DFT results

compound	symmetry	functional	remark	mixing enthalpy (reference states: Pt and Ag, both in space group Fm3̄m) [meV per atom]
AgPt	P4/mmm	GGA-PBE	doubtful: the cell and its end members may not have kept one structure	52.20